β-Ga2O3 (space group C2/m), Al on Ga's site next to Ca on Ga's site, charge +1, spin 1, on the Ga site with 6 O at a mean 2.00 Å and the Ga site with 6 O at a mean 2.00 Å, about C1 symmetry / HSE06 / net spin magnetization summed over all Al sites: -0.01 electrons / net spin magnetization summed over all Ca sites: 0.00 electrons / net spin magnetization summed over all Ga sites: -0.03 electrons / net spin magnetization summed over all O sites: 2.04 electrons
a shorted capacitor of wurtzite Al0.67Sc0.33N (0001) between Ti-ended TiN(111) electrodes, 8 cation planes thick, ordered alloy with zigzag chains of the rarer cation, rock-salt TiN strained to fit the film, abrupt single-domain model, polarized from bottom to top, with one N vacancy in the layer of cation plane 7 from the bottom, one per 55 Å², neutral cell, planes counted from the interface that the polarization points away from / r2SCAN+rVV10 (remark: not checked against measurements; the electrode is strained by up to 5.6%) / Fermi-level density of states of cation layer 7: 0.0049 per eV per cation / Fermi-level density of states of cation layer 8: 0.014 per eV per cation
a 3-atom Zn cluster on bare rutile TiO2(110), unreacted with the surface / rev-vdW-DF2 (remark: the same calculation in r2SCAN+rVV10 missed its lab check; depends on the slab's thickness; the flat form isn't level) / E(heaped or upright) − E(flat-lying): 1.19 eV
diamond-cubic germanium (space group Fd-3m), Bi–vacancy pair (E center) (V_Ge–Bi_Ge), at the measured lattice, charge -2, spin 1/2, about Cs symmetry, nucleus: Bi with 4 Ge at 2.73 to 3.20 Å, part of the defect, 3.29 Å from the atom with the most spin / r2SCAN on HSE06 geometries (remark: probably depends on the cell's size; sensitive to the k-mesh; the isotropic part lacks core polarization) / isotropic ²⁰⁹Bi hyperfine coupling a: 87.5 MHz / anisotropic ²⁰⁹Bi hyperfine constant b (A∥ = a + 2b): 5.28 MHz
Co(acac)2 adsorbed on Si-terminated CoSi2(111) precovered with 8.1 H per nm², 1.49 nm² cell, acac: acetylacetonate / rev-vdW-DF2 (remark: the layer has a lower arrangement that the search missed) / net adsorbate charge (Bader partitioning of the electron density): -1.55 e / change in work function due to adsorption: -0.63 eV / harmonic ν_max of the adsorbate: 3046 cm-1
interface-adjacent O vacancy for o-Hf0.5Zr0.5O2(100) on a-Al2O3, 5.9 Å into the orthorhombic Hf0.5Zr0.5O2 from interface 1, at a site bonded to 1 Hf + 2 Zr / TASK (remark: one site in one model; the same calculation in HSE06 missed its lab check) / disproportionation energy U_eff for 2 D^q → D^(q+1) + D^(q−1), q = 0: 0.92 eV / disproportionation energy U_eff for 2 D^q → D^(q+1) + D^(q−1), q = -1: -0.07 eV
the aqueous cleavage of the Si-N bond of Si(OH)3-NH2 (a cluster model of silicon nitride) by OH⁻, 6 further explicit waters, etchant at 1 mol/L, associative path / LC-ωPBE-D3(BJ)/SMD//B3LYP-D4 (remark: this method missed its lab check; the change with temperature is unreliable; ωB97M-V's Si-N barriers are far below those from measured etch rates) / log10 of the Eyring rate constant per bond (s⁻¹) at 80 °C and 1 M etchant: 5.9
non-crystalline In–Ga–Zn oxide with [In]:[Ga]:[Zn] = 1:3:6, Zn atom (bonded to 4 O; 3.10 Å from the defect) at interstitial H (charge -1; as H on metal; nearest metals Zn at 1.6 Å, Zn at 1.8 Å, Ga at 2.5 Å, Zn at 3.1 Å and In at 3.2 Å) / r2SCAN (remark: not checked against measurements; a learned potential made the glass; usually not the lowest form at this charge; without the cell's charged background, about 0.2 eV higher per unit of positive charge; with the core hole its sign may differ) / Zn 1s binding energy shift without final-state effects, relative to the Zn average in the defect-free film: -0.10 eV / initial-state Zn 1s core-level shift (CLS) from the same atom's binding energy in the pristine structure: 0.14 eV
SiH3CH3(ads) → SiH2CH3(ads) + H(ads) on NiSi2(111) (Si termination, Si precoverage 15.6 nm⁻²), 1.15 nm² cell / r2SCAN+rVV10//rev-vdW-DF2 (remark: the same calculation in rev-vdW-DF2 missed its lab check on clean surfaces' barriers) / activation energy (Ea) relative to the adsorbed reactant state: 0.86 eV / ETS − E(gas-phase reactant): 0.62 eV / ΔETS relative to the clean surface (gas-phase reference for both): 0.22 eV
gas-phase protolysis Ru(acac)2(CO)2 + N2H4 → Ru(NH2NH)(acac)(CO)2 + Hacac, Hacac: acetylacetone (enol), acac: acetylacetonate / transition-state theory with Eckart tunneling on ωB97M-V//ωB97X-D3(BJ) (remark: this method missed its lab check on rates) / log10 of the high-pressure-limit rate constant (cm³ molecule⁻¹ s⁻¹) at 100 °C: -27.1 / log10 of the high-pressure-limit rate constant (cm³ molecule⁻¹ s⁻¹) at 200 °C: -24.5 / log10 of the high-pressure-limit rate constant (cm³ molecule⁻¹ s⁻¹) at 300 °C: -22.7 / log10 of the high-pressure-limit rate constant (cm³ molecule⁻¹ s⁻¹) at 400 °C: -21.4
diamond cubic elemental silicon, Bi–vacancy pair (E center) (V_Si–Bi_Si), in its lowest form at each charge / DD-r2SCAN (remark: the spin is unsure) / defect relaxation volume for q = 0: 2.6 Å3 / lowest (most negative or least positive) strain derivative of the formation energy among defect orientations, (001) biaxial tension, q = 0: -41 meV/% / maximum dE_f/dε over defect orientations for biaxial tensile strain in the (001) plane, charge state 0: -10 meV/% / rate of change of the formation energy with uniaxial-stress tensile strain along [110], q = 0, lowest value over orientations: -37 meV/% / highest slope of formation energy vs. tensile strain among defect orientations, uniaxial stress along [110], charge 0: 8 meV/%
reactant complex of the gas-phase reaction MoO2(acac)2 + C6H5OH → MoO(OC6H5)(acac)2(OH), singlet; second reactant: a molecular model of a phenolic hydroxyl; surface modeled: an oxidised carbon mask, or a resist; acac: acetylacetonate / ωB97X-D3(BJ) / r_H–O (bond cleaved in the reaction): 0.98 Å / Mayer bond order (MBO) of the H–O bond cleaved during the reaction: 0.93 / molybdenum–oxygen distance for the bond that the reaction forms: 3.81 Å / MBO(Mo–O) for the bond formed during the reaction: 0.00 / hydrogen–oxygen distance for the bond that the reaction forms: 1.91 Å / MBO(H–O) for the bond formed during the reaction: 0.05
Y on Ru's site in amorphous Ru50Zr50, mean over sites / r2SCAN (remark: this method missed its lab check; a learned potential made the glass; some hops differ from the host atom's; only 1 site gave a value; sites were chosen for an easy hop of the host's atom) / vacancy-hop activation energy relative to Ru self-diffusion (migration barrier difference minus binding energy): -0.91 eV
zinc blende carborundum, H interstitial (H_i), net spin 1 μB at charge 0 and 0 μB at charge -1, in a metastable form at charge 0 / DD-r2SCAN (remark: one charge is never the lowest (negative U)) / (0/−) defect level above the top of the valence band: 1.16 eV / (0/−) defect level below the bottom of the conduction band: 1.44 eV
monoclinic hafnium dioxide, W–Si defect pair (W_Hf–Si_Hf), charge 0, spin 1, about C1 symmetry, nucleus: Si with 4 O at 1.65 to 1.72 Å, part of the defect, 3.65 Å from the atom with the most spin / HSE06 (remark: the isotropic part lacks core polarization) / smallest-magnitude principal value of the ²⁹Si hyperfine tensor: -9.22 MHz / ²⁹Si hyperfine parameter A2 (principal values ordered by magnitude): -9.48 MHz / largest-magnitude principal value of the ²⁹Si hyperfine tensor: -11.1 MHz
the reaction N2H4* → 2 NH2* on Mo(110) precovered with 1.7 C6H6 per nm², 1.75 nm² cell / optB88-vdW//rev-vdW-DF2 (remark: not checked against measurements) / ΔEr (each adsorbed species calculated separately): -2.88 eV
h-boron nitride, O–Al defect pair (O_N–Al_B), at the measured lattice, charge 0, spin 1/2, about Cs symmetry, nucleus: N with 3 B at 1.44 to 1.47 Å, 1.47 Å from the atom with the most spin, mean of 2 alike / HSE06 / a_iso(¹⁴N): 10.7 MHz / nitrogen-14 anisotropic hyperfine parameter (A∥ − a)/2: 2.74 MHz / ¹⁴N nuclear quadrupole coupling constant: -0.54 MHz / η: 0.80 / spin density integrated over the atom's Voronoi cell: 0.055 electrons / site-projected net spin of s character (PAW sphere): 0.004 electrons
bare GaN(10-10), etch step *GaCl2 + Cl2(g) → *GaCl2-Cl + Cl (on 1 N), where Cl is shared with Ga (Cl2 splitting its Cl-Cl bond; once the site has reacted with 2 Cl2), 0.99 nm² cell / r2SCAN+rVV10 (remark: the reference surface relaxed to a lower form; the saddle covers only a later part of the step; the site starts with other ligands than the equation's) / change Δp in the outward component of the cell's electric dipole moment from the starting surface to the activated complex: -0.11 e Å
monoclinic β polymorph of Ga2O3 (C2/m) with Ga-site Lu doping (site fraction 4.17%, dopant density 1.6×10²¹/cm³), periodic array of neutral dopants, site beside 6 O, at the undoped r2SCAN lattice, site symmetry m, no spin-orbit coupling / r2SCAN (remark: the same calculation in HSE06 missed its lab check) / calculated change in Eg with doping (host-like valence edge to host-like conduction edge): 0.155 eV
hydroxylated α-Al2O3(0001) with a bridging OH density of 15.3 nm⁻², band of the antisymmetric Mo-Cl stretch of Cl bonded to Mo (2 modes per cell) at the reacting site before the step O-MoCl4* + H2O → O-MoCl3(OH)* + HCl (earlier: MoCl5 binds at O-H and loses Cl as HCl), 1.4 nm² cell / r2SCAN+rVV10 (remark: such values missed their lab check in r2SCAN+rVV10; less sure, as it couples to atoms that were held) / minimum harmonic wavenumber among the band's modes: 373 cm-1 / harmonic wave number of the uppermost mode in the band: 386 cm-1
an N vacancy with added F near the interface of Si3N4 on the polar faces of Al0.25Ga0.75N, 1.4 Å into the Al0.25Ga0.75N from interface 1, the metal face, (0001), of Al0.25Ga0.75N against Si3N4 / TASK (remark: one site in one model; shallow levels aren't counted) / stable charge state q at EF = EV (Al0.25Ga0.75N): 2 e / stable defect charge state at EF = EC of Al0.25Ga0.75N: 0.00 e
Cu (space group Fm-3m), Ag-S pair (Ag on Cu's site and S on Cu's site), 108-site supercell / RPBE on rescaled r2SCAN geometries (remark: not checked against measurements; only an order of magnitude, with no vibrational entropy) / equilibrium log₁₀[c_pair/(c1 c2)] in dilute solution at 100 °C (c1 and c2 for unpaired atoms, all concentrations per host atom): 2.0 / equilibrium log₁₀[c_pair/(c1 c2)] in dilute solution at 400 °C (c1 and c2 for unpaired atoms, all concentrations per host atom): 1.8
excess carbon atom in a-Ta36Si14N50, in one cell, at the highest saddle of the easiest endless path, with nearby atoms N 1.37, Ta 2.05, Ta 2.15, Ta 2.43 Å away, without zero-point energy / PBEsol on rescaled r2SCAN geometries (remark: not checked against measurements; a most stable site has a host atom moved to another place, and a lower one may have been missed; for H in metallic glasses such barriers are mostly above the measured ones; a learned potential made the glass) / activation energy for diffusion: 3.40 eV
gaseous Sn(Me-amd)2, name: bis(N,N'-dimethylacetamidinato)tin / ωB97X-D3(BJ) / zero-point energy: 7.155 eV